Q: What does r2SCAN+rVV10 give for tetragonal Ni<sub>2</sub>TiSiGe in I4mm (1 + 1 superlattice)?
A: The density of states within about 0.4 eV of the Fermi energy is 0.686 states/eV per atom.

Q: What does GGA-PBEsol give for tetragonal ordered TaVGe<sub>0.5</sub>Si<sub>0.5</sub> in P4mm?
A: The density of states within about 0.4 eV of the Fermi energy is 0.564 states/eV per atom.

Task: estimate the rVV10 result for orthorhombic Y<sub>4</sub>GePTe<sub>2</sub> in Cmmm.
Answer: density of states within about 0.4 eV of the Fermi energy 0.288 states/eV per atom

Task: estimate the r²SCAN result for monoclinic IrPdTi<sub>2</sub>SiGe in P2<sub>1</sub> (2 + 2 superlattice).
Answer: density of states within about 0.4 eV of the Fermi energy 0.563 states/eV per atom

Task: estimate the HSEsol+SOC result for orthorhombic LuYGe<sub>2</sub> in Pmma (1 + 1 superlattice).
Answer: density of states within about 0.4 eV of the Fermi energy 0.366 states/eV per atom

Q: What does HSEsol give for orthorhombic ordered CaGa<sub>2</sub>Sn<sub>0.5</sub>Ge<sub>0.5</sub> in Cmmm?
A: The density of states within about 0.4 eV of the Fermi energy is 0.342 states/eV per atom.

Q: What does r²SCAN give for Li4Ni in I4/mmm (remark: doubtful: the average over energy may be far from the value at the Fermi level itself, and can even change the other way)?
A: The density of states within about 0.4 eV of the Fermi energy is 0.593 states/eV per atom.

Task: estimate the GGA-PBEsol result for cubic SnHf<sub>3</sub> in Pm-3n.
Answer: density of states within about 0.4 eV of the Fermi energy 1.101 states/eV per atom

Q: What does LAK give for monoclinic ordered Zr<sub>0.5</sub>Hf<sub>0.25</sub>Ti<sub>0.25</sub>Si in Pm (1 + 1 superlattice)?
A: The density of states within about 0.4 eV of the Fermi energy is 0.299 states/eV per atom.

Q: What does GGA-PBEsol give for Ti6HfAl in P-3m1 (2 + 2 superlattice)?
A: The density of states within about 0.4 eV of the Fermi energy is 1.155 states/eV per atom.

Q: What does rSCAN give for hexagonal Al<sub>2</sub>HgAgO<sub>4</sub> in P-6m2?
A: The density of states within about 0.4 eV of the Fermi energy is 0.301 states/eV per atom.

In experiments on InP (F-43m), the shear modulus is 33 GPa and the Young's modulus is 89 GPa.
Q: What does LDA give for rock-salt InP in Fm-3m?
A: The density of states within about 0.4 eV of the Fermi energy is 0.493 states/eV per atom, the isotropic shear modulus μ (Hill approximation) is 40.67 GPa, the Hill-averaged Young's modulus is 105.1 GPa, the elastic stiffness coefficient c<sub>11</sub> is 172.5 GPa, the elastic stiffness coefficient c<sub>12</sub> is 40.35 GPa and the elastic stiffness coefficient c<sub>44</sub> is 29.07 GPa.

Task: estimate the HSE result for TaTi in P-3m1 (2 + 2 superlattice).
Answer: density of states within about 0.4 eV of the Fermi energy 0.978 states/eV per atom

Task: estimate the MVS result for hcp elemental silver.
Answer: density of states within about 0.4 eV of the Fermi energy 0.266 states/eV per atom

Task: estimate the GGA-PBEsol result for orthorhombic Cr<sub>2</sub>LuYO<sub>8</sub> in Pmma (2 + 2 superlattice).
Answer: density of states within about 0.4 eV of the Fermi energy 0.414 states/eV per atom, DOS spin polarization near E<sub>F</sub> 92.69 % and largest local spin magnetic moment μ<sub>spin</sub> 0.911 μ_B

Task: estimate the WC result for trigonal barium digermanide (BaGe<sub>2</sub>) in P-3m1.
Answer: density of states within about 0.4 eV of the Fermi energy 0.193 states/eV per atom

Q: What does GGA-PBEsol give for YZn2Ga2 in P4/nmm?
A: The density of states within about 0.4 eV of the Fermi energy is 0.252 states/eV per atom.

Q: What does vdW-DF2 give for rhombohedral Cu<sub>3</sub>PtMg<sub>2</sub> in R-3m?
A: The density of states within about 0.4 eV of the Fermi energy is 0.284 states/eV per atom.

Task: estimate the LDA result for trigonal Ag<sub>2</sub>YbLiSbP in P3m1 (1 + 1 superlattice).
Answer: density of states within about 0.4 eV of the Fermi energy 0.163 states/eV per atom

Q: What does MS2 give for tetragonal Cu<sub>2</sub>HgSbSe<sub>4</sub> in I-42m (remark: doubtful: the average over energy may be far from the value at the Fermi level itself, and can even change the other way)?
A: The density of states within about 0.4 eV of the Fermi energy is 0.315 states/eV per atom.

Task: estimate the WC result for monoclinic ordered NiZr<sub>0.5</sub>Ti<sub>0.5</sub> in Pm (1 + 1 superlattice).
Answer: density of states within about 0.4 eV of the Fermi energy 0.885 states/eV per atom

Task: estimate the GGA-PBEsol result for tetragonal Pd<sub>4</sub>Nb in I4/m.
Answer: density of states within about 0.4 eV of the Fermi energy 0.789 states/eV per atom

Q: What does mTASK give for tetragonal ordered NiPdGe<sub>0.5</sub>Si<sub>0.5</sub> in P4mm (1 + 1 superlattice)?
A: The density of states within about 0.4 eV of the Fermi energy is 0.433 states/eV per atom.

Q: What does HSE give for monoclinic Co<sub>2</sub>Fe<sub>3</sub>Mn<sub>3</sub> in P2<sub>1</sub>/m (2 + 2 superlattice) (remark: doubtful: the average over energy may be far from the value at the Fermi level itself, and can even change the other way)?
A: The density of states within about 0.4 eV of the Fermi energy is 0.623 states/eV per atom.

Task: estimate the r²SCAN result for orthorhombic Au<sub>10</sub>CrTi in Pmma (2 + 2 superlattice).
Answer: density of states within about 0.4 eV of the Fermi energy 0.535 states/eV per atom, DOS spin polarization near E<sub>F</sub> 21.97 % and largest local spin magnetic moment μ<sub>spin</sub> 3.946 μ_B

Q: What does HSE give for tetragonal HfCrN<sub>2</sub> in I4<sub>1</sub>/amd?
A: The density of states within about 0.4 eV of the Fermi energy is 0.201 states/eV per atom, the DOS spin polarization near E<sub>F</sub> is 5.44 % and the largest local spin magnetic moment μ<sub>spin</sub> is 2.807 μ_B.

Q: What does BLYP give for tetragonal AuPdLi in P-4m2 (2 + 2 superlattice)?
A: The density of states within about 0.4 eV of the Fermi energy is 0.399 states/eV per atom.

Q: What does GGA-PBEsol give for FeCo2Ni2Pt in Amm2 (1 + 1 superlattice)?
A: The density of states within about 0.4 eV of the Fermi energy is 1.091 states/eV per atom, the DOS spin polarization near E<sub>F</sub> is -38.70 % and the largest local spin magnetic moment μ<sub>spin</sub> is 2.649 μ_B.

Task: estimate the MGGAC result for orthorhombic BiSc<sub>3</sub>SeS in Pmmn (2 + 2 superlattice).
Answer: density of states within about 0.4 eV of the Fermi energy 0.508 states/eV per atom

Q: What does r²SCAN give for Pd4NiCu3 in P4/mmm?
A: The density of states within about 0.4 eV of the Fermi energy is 0.676 states/eV per atom, the DOS spin polarization near E<sub>F</sub> is -43.04 %, the largest local spin magnetic moment μ<sub>spin</sub> is 1.121 μ_B and the local orbital moment on the most magnetic species is 0.096 μ_B.

Q: What does HSE12s give for orthorhombic Al<sub>4</sub>IrCu in Pmmn (2 + 2 superlattice)?
A: The density of states within about 0.4 eV of the Fermi energy is 0.336 states/eV per atom.

Q: What does LDA give for tetragonal Sn<sub>2</sub>Ru in I4/mcm?
A: The density of states within about 0.4 eV of the Fermi energy is 0.688 states/eV per atom.